tetragonal (P42/nmc) ZrO2, clamped to the polar phase's (011) plane at +2% biaxial strain, in its own lowest orientation by r²SCAN (remark: not checked against measurements) → shortest pseudocubic lattice parameter 5.094 Å, intermediate edge length of the pseudocubic cell 5.094 Å, longest pseudocubic lattice parameter 5.392 Å
dissociative electron capture by Rh(SiH₃)(CO)₄ in the gas phase giving Rh(CO)₄ + SiH₃⁻ by ωB97M-V//ωB97X-D3(BJ) (remark: not checked against measurements) → 0 K thermochemical limit for the reaction 1.30 eV
amorphous indium-gallium oxide (1:2 In:Ga), In atom (neighbours O at 2.05, 2.12, 2.18, 2.21, 2.30 and 2.55 Å; nearest metal Ga at 3.15 Å; 5.31 Å from the defect) at an O vacancy holding one H (charge 0; as H on metal; the missing O was bonded to 1 In and 3 Ga; nearest metals Ga at 2.1 Å, In at 2.1 Å, Ga at 2.3 Å, Ga at 2.4 Å and Ga at 3.3 Å) by LAK on r2SCAN geometries (remark: a learned potential made the glass; this form is never the stable one in HSE06) → s-orbital spin population in the atom's PAW sphere 0.001 electrons, p contribution to the atom's net spin in its projector augmented-wave (PAW) sphere 0.001 electrons, l = 2 spin population in the atom's PAW augmentation sphere 0.000 electrons
SiOCN (amorphous, 11 at% H, model formula Si₄₀O₄₀N₁₈C₁₀H₁₄), reaction Si-O + H2O → Si-OH + H-O of one molecule with one Si-O bond, scissile bond 1.67 Å, one site picked for low product energy, Si reaction center bound to 3 O and 1 C, departing O bound to 2 Si at 172° from the scissile bond by r2SCAN on r2SCAN+rVV10 geometries (remark: the same calculation in r2SCAN+rVV10 missed its lab check on reaction energies; the glass is a bond-switching model) → ΔE_rxn (vs. free molecule + empty glass, negative = favourable) -0.97 eV
the reaction NO* → N* + O* on Al/Ir-terminated IrAl(110) by r2SCAN+rVV10//rev-vdW-DF2 (remark: not checked against measurements) → Δ_rE for separately adsorbed species -1.84 eV
Lu adatom on the Al/Lu-terminated L1_2-Al₃Lu(100) surface, unreconstructed surface, lowest-energy termination by PBEsol (remark: not checked against measurements) → effective formation energy (stoichiometric bulk reference, 300 °C) 2.76 eV
AlH(iPr-amd) adsorbed on Co(0001), iPr-amd: N,N'-diisopropylacetamidinate by rev-vdW-DF2 (remark: some starts fell apart, so it may be short-lived) → net charge of the adsorbed species by Bader analysis 0.19 e, ΔΦ upon adsorption (1 adsorbate per 1.33 nm²) -1.07 eV, highest-frequency harmonic mode of the adsorbate 3055 cm^-1
bare W(110) surface, reaction Mo(CO)6 → Mo(CO)6* (between the inhibitors) at a full inhibitor layer of isopropanol (bound by iPrOH → C3H7O* + ½ H2; 4.0 per nm²), less one molecule per cell,, 1.48 nm² supercell, gas pressure 10 Pa by transition-state theory on rev-vdW-DF2//r2SCAN+rVV10 (remark: not checked against measurements; from a constrained structure, not a true saddle; the inhibitors move aside, over an unknown barrier; the top may be a constrained point on the way into the layer; with estimated vibrations) → base-10 logarithm of the per-site net rate in s⁻¹ at 150 °C, assuming no competing reactions -9.4, base-10 logarithm of the per-site net rate in s⁻¹ at 250 °C, assuming no competing reactions -8.0, base-10 logarithm of the per-site net rate in s⁻¹ at 350 °C, assuming no competing reactions -7.0
gaseous RhF(NH2), name: amidofluororhodium by ωB97M-V//ωB97X-D3(BJ) (remark: a ground state's spin is unsure) → electronic energy difference E(doublet) − E(quartet) 0.11 eV
Pd₄BaB [Pnma], geometry optimized at the r²SCAN level, axis convention b < a < c by HSE06 + Boltzmann transport with a constant relaxation time (remark: the same calculation in r2SCAN missed its lab check on Hall coefficients for a constant mean free path; the mean Hall coefficient's sign depends on the scattering that is assumed; so anisotropic that a polycrystal's value can lie far from the mean) → ordinary low-field Hall coefficient R_H for B ∥ a at 295 K (negative for electrons) 9.79 ×10⁻¹⁰ m³/C, weak-field ordinary Hall coefficient at 295 K with the magnetic field along the b axis -5.01 ×10⁻¹⁰ m³/C, initial slope dρ_H/dB of the ordinary Hall resistivity at 295 K for B ∥ c (negative if electron-like) -8.60 ×10⁻¹⁰ m³/C, orientationally averaged weak-field ordinary Hall coefficient at 295 K -1.27 ×10⁻¹⁰ m³/C
the gas-phase dissociation C6F14 → n-C4F9 + C2F5, parent molecule: perfluorohexane by PBE0-D3(BJ)//ωB97X-D3(BJ) (remark: not checked against measurements) → D_0 3.35 eV
NH* dissociation to H* and N* on the Cu(111) surface by harmonic transition-state theory on RPBE//rev-vdW-DF2 → log10 of the rate constant of the forward reaction in s⁻¹ at 200 °C -7.8, log10 of the rate constant of the forward reaction in s⁻¹ at 300 °C -4.1, log10 of the rate constant of the forward reaction in s⁻¹ at 400 °C -1.5, log10 of the site-normalized backward rate constant in s⁻¹ at unit coverages, 300 °C 6.1
a 3-atom W cluster on α-cristobalite SiO2(101) with 4.9 Cl per nm², lowest form found, unreacted with the surface by PBEsol (remark: the same calculation in r2SCAN+rVV10 missed its lab check; rests on an intact structure that is metastable against reacting with the surface) → energy gain per atom on clustering of isolated adatoms (positive if clustering is favorable) 3.79 eV, per-atom energy with the bulk metal as zero 5.16 eV, cohesive energy per atom of the adsorbed cluster, including its bonding to the surface, vs. free atoms (positive = bound) 3.99 eV
amorphous In-Ga-Zn oxide (In:Ga:Zn = 1:4:1), Ga atom (bonded to 4 O; 3.72 Å from the defect) at an O vacancy holding one H (charge +1; as H on metal; the missing O was bonded to 3 Ga; nearest metals Ga at 1.8 Å, Ga at 2.0 Å, Ga at 2.2 Å, Ga at 3.1 Å and Zn at 3.1 Å) by r²SCAN (remark: such values missed their lab check; a learned potential made the glass; the sign means little, as η is near 1) → ⁷¹Ga quadrupolar coupling constant C_Q -26.7 MHz, asymmetry η_Q of the quadrupole coupling tensor 0.92
Si₀.₅Ge₀.₅(100)-(2×1) bearing one H on each dimer atom, following adsorption of 0.8 HCl per square nanometre, reaction HCl(g) → HCl(surface, split or whole), 1.23 nm² slab cell by r2SCAN+rVV10 (remark: this method missed its lab check on metals; a rebuilt layer, which a real surface needn't reach; one random arrangement of the alloy) → average reaction energy from zero to this coverage -0.99 eV
substitution of Si by Co at the coincidence interface formed by the Si-terminated (111) surface of CoSi₂ and the (0001) surface of Ru, substituting on the most compressed Si site, one antisite atom per 0.86 nm², matched at 7:13 surface cells, rotated by 5.2°, Ru strained by 2% and 2% by r²SCAN (remark: not checked against measurements; an idealized interface, with no sites tried inside the Ru; the antisite atom relaxes over 1 Å off that site) → E_seg vs. substitutional solute in bulk CoSi₂ (E_seg < 0: segregation favored) 0.41 eV
clean Si(001)-2×1, band of the antisymmetric Ge-H stretch of GeH3 bonded to Si (2 modes per cell) at the reacting site after the step GeH4(g) → GeH3* + H* (at the two atoms of one dimer (bare Si and bare Si)), 2.4 nm² cell by r2SCAN+rVV10 (remark: the product may have lower forms) → intensity-weighted mean harmonic frequency 2139 cm^-1, band position with Morse anharmonic correction 2062 cm^-1, harmonic band position after H → D exchange 1525 cm^-1
Ru [P6₃/mmc], step along the [12̄10] direction, of the type produced by an offcut toward (101̄0), on the (101̄1)-oriented surface, one-layer step derived from non-reconstructed vicinal (404̄3), 18.2 Å terraces capped by a narrowly spaced plane pair, energetically preferred edge termination at the PBEsol level, its lowest-coordination site being Ru with 8 nearest neighbors, results for the Ru atom having 10 neighbors inside a 3.15 Å radius by PBEsol → displacement Δz from the ideal bulk site along the outward normal of the vicinal surface 0.00 Å, average bond length change relative to bulk -0.5 %, centre of the occupied d band (ε_d − E_F) -2.97 eV
layered hexagonal AlN alloyed with Ca and Zr (16.7% and 16.7% of the cation sublattice, respectively), flat layers imposed, zero stress, one Al₃₂Ca₈Zr₈N₄₈ special quasirandom structure (SQS) by r2SCAN+rVV10 → average effective coordination number of Al 4.2, average bond length l_av of Al 1.972 Å, average effective coordination number of Ca 4.8, average bond length l_av of Ca 2.266 Å, average effective coordination number of Zr 4.6, average bond length l_av of Zr 2.114 Å
asymmetric Σ3 (331)/(5 5 11) tilt boundary about [11̄0] in face-centred cubic aluminum by PBEsol (remark: the same calculation in r2SCAN missed its lab check) → excess energy of the grain boundary per unit area 0.232 J/m²
gaseous AsHBr2, name: dibromoarsine by CCSD(T)//ωB97X-D3(BJ) → vertical ionization energy 9.95 eV
4H-SiC [P63mc], K migration by the interstitial mechanism, path: the lowest for long-range travel within one plane, charge +1 by HSE06 (remark: depends on the cell's size; not checked against measurements) → lowest eigenvalue of the saddle-point elastic dipole tensor relative to the orientation-averaged ground state (positive for lattice expansion) -5.1 eV, intermediate principal component of the activation elastic dipole, saddle point minus orientation-averaged ground state (positive if it expands the crystal) -4.2 eV, maximum eigenvalue of the elastic dipole difference P_saddle − ⟨P_gs⟩, with ⟨ ⟩ the average over orientations (positive = expansive) 10.9 eV
adsorbed CH₂CHCHCCH₂ on Mo(111) by detailed balance with unit sticking on r2SCAN+rVV10//rev-vdW-DF2 (remark: the same calculation in rev-vdW-DF2 missed its lab check on binding energies) → desorption rate constant at 200 °C, log10(k/s⁻¹) -24.9, desorption rate constant at 300 °C, log10(k/s⁻¹) -17.2, desorption rate constant at 400 °C, log10(k/s⁻¹) -11.9
wurtzite GaN with Ca on 8.33% of the cation sites and Ge on 8.33% of the cation sites, stress-free, one quasi-random Ga40Ca4Ge4N48 cell by LDA (remark: not checked against measurements) → electromechanical coupling factor kt² 2.1 %
the gas-phase reaction SiH3(NEt2) + H2O → SiH2(NEt2)(OH) + H2 by r2SCAN-D4//PBE0-D3(BJ) (remark: not checked against measurements; the barrier from the reactants' complex may be much higher) → ΔH‡ (298 K), one step, relative to separated reactants 107.8 kJ/mol
the gas-phase reaction P(SH)3 → P(SH)2 + SH by r2SCAN-D4//PBE0-D3(BJ) (remark: not checked against measurements) → BDE at 298 K 244.2 kJ/mol
interstitial H in amorphous InGaZnO4 (cooled at 270 K/ps), 168-atom sample no. 1, Fermi level at the conduction band minimum, against ½H2 by HSE06 (remark: a learned potential made the glass; not checked against measurements) → E_form (q = +1, most stable site) -0.95 eV, formation energy E_f at the most favorable site for charge -1, with the -1 state restricted to the hydride 0.56 eV, formation energy at the energetically preferred site for a hydroxyl beside a pair of trapped electrons, net charge -1 0.22 eV
amorphous Ta₂O₅ with 4.7 OH/nm², HfCl4 adsorbed on a full inhibitor layer of aniline (bound by aniline + OH* → C6H6N* + H2O; 3.9 per nm²), less one molecule per cell,, in-plane cell area 1.27 nm² by transition-state theory on ωB97M-V//r2SCAN+rVV10 (remark: not checked against measurements; one patch of a glass that a learned potential made; the slab has a lower form; with estimated vibrations) → E_a(molecular desorption, 250 °C) in the Arrhenius rate law 1.31 eV, log10 of the molecular desorption rate constant in s⁻¹ at 150 °C 2.1, log10 of the molecular desorption rate constant in s⁻¹ at 250 °C 5.1, log10 of the molecular desorption rate constant in s⁻¹ at 350 °C 7.1
free-standing cubic (P4̄3m) HfO₂(111) slab with 5 cation layers, 2 O per face in a 44 Å² surface unit cell, each replaced with 2 F by r2SCAN on r2SCAN+rVV10 geometries (remark: not checked against measurements; the film left that phase as it relaxed, and what it became depends on the search) → area-normalized excess energy ΔE/2A (average of both faces, relative to the crystal and free HF and H₂O at 0 K) -0.552 J/m², total energy referenced to the monoclinic (P21/c) bulk crystal and isolated HF and H₂O at T = 0 K 23.3 meV per cation, absolute vacuum-level difference between the two surfaces 0.00 eV
a free-standing (110) film of 10 cation layers cut from rock salt (Fm-3m) MgO, 2×2 cell, with 5 H2O taken up on each face per 50 Å² cell by r2SCAN+rVV10 (remark: not checked against measurements; some molecules are loosely bound and turn easily; sensitive to the arrangement of H) → absolute vacuum-level difference between the two surfaces 0.00 eV, IP − IP_bare (each from the bulk valence band edge and averaged over both faces) 0.90 eV
gas-phase reaction SiBr2Cl2 → SiBrCl2 + Br by a collision-limit estimate on PBE0-D3(BJ) with Lindemann falloff (remark: not checked against measurements) → upper bound on the rate constant as log10(k/s⁻¹), 300 °C, 100 Pa N₂ -17.1
deprotonation of [Sn(HO₂)(OH)₃(H₂O)₂] to [Sn(HO₂)(OH)₄(H₂O)]⁻ and H⁺ in aqueous solution, ligand, in any protonation state: peroxide by r2SCAN-D4/SMD//B3LYP-D4 with no outer waters and a literature proton hydration energy (remark: the same calculation in ωB97M-V/SMD missed its lab check; the method's mean absolute error on like measurements is 4.0 log units) → dissociation constant (pKa, 25 °C) 4.3